When TaBr₅(ads) → TaBr₄(ads) + Br(ads) on Si-terminated TaSi₂(101̄2), CH₃-precovered at 6.5 nm⁻² (surface cell area 1.53 nm²) is calculated with rev-vdW-DF2 (remark: the saddle has no imaginary mode on a rigid slab; the surface itself rearranges; the layer rearranges into a higher form than its reference, and a lower one may exist; getting through the layer probably has a higher barrier), the stretched Ta-Br bond length in the TS geometry (bond breaking) is 3.22 angstrom, the q_Bader(ads) at the TS is -1.19 e and the zero-point energy correction to the forward activation energy is 0.01 eV.